Calculated properties

The recoil ejection of HfCl4 from the surface of bare amorphous HfO₂ plus 7.5 HCl/nm² (whole HfCl₄ group kicked away from the surface along its normal, ligands shared with neighbours included, 2 Hf-Cl and 2 Cl-Hf surface bonds, Hf 2.09 Å below the topmost atom, 1.19 nm² slab cell at 0 K, single trajectory, 4.046 eV recoil) was studied in r²SCAN molecular dynamics (remark: may be off, as the trajectory didn't conserve energy well; a learned potential made the glass), where its vertical displacement of HfCl₄ at 514.3 fs equals 3.50 angstrom, its vertical displacement of HfCl₄ at 625.3 fs equals 4.00 angstrom and its vertical displacement of HfCl₄ at 737.8 fs equals 4.51 angstrom.